According to r2SCAN+rVV10, a slab model of the orthorhombic Pca21 ZrO2 (111) surface (free-standing, 10 cation layers) (polar axis ∥ c, adsorbate-free) (remark: this method missed its lab check) has an interlayer relaxation between cation layers 1 and 2 relative to the bulk (numbered from the positive polar surface) of -0.5 %, an interlayer relaxation between cation layers 2 and 3 relative to the bulk (numbered from the positive polar surface) of 0.8 %, an interlayer relaxation between cation layers 3 and 4 relative to the bulk (numbered from the positive polar surface) of 0.7 %, an interlayer relaxation between cation layers 4 and 5 relative to the bulk (numbered from the positive polar surface) of 0.7 %, an interlayer relaxation between cation layers 5 and 6 relative to the bulk (numbered from the positive polar surface) of 0.7 % and an interlayer relaxation between cation layers 6 and 7 relative to the bulk (numbered from the positive polar surface) of 0.8 %. At the r2SCAN+rVV10 level, a free-standing (111) slab of monoclinic (P21/c) Hf0.5Zr0.5O2 with 4 cation layers (plane-by-plane Hf/Zr ordering, uncovered surfaces) (remark: this method missed its lab check) shows a (d_1,2 − d_bulk)/d_bulk for cation planes numbered from the surface (mean over both sides of the slab) of -0.1 % and a (d_2,3 − d_bulk)/d_bulk for cation planes numbered from the surface (mean over both sides of the slab) of 0.4 %. According to r2SCAN+rVV10, a free-standing (001) film of 3 cation layers cut from polar orthorhombic (Pca21) HfO2 (polar axis c, bare) (remark: this method missed its lab check; it may have no barrier to the lower form; only metastable) has an interlayer relaxation between cation layers 1 and 2 relative to the bulk (numbered from the positive polar surface) of -3.2 % and an interlayer relaxation between cation layers 2 and 3 relative to the bulk (numbered from the positive polar surface) of -0.8 %.